cubic Ba2MgSeO6 [Fm-3m, No. 225] | v2-sregTM | calculated electronic band gap 1.15 eV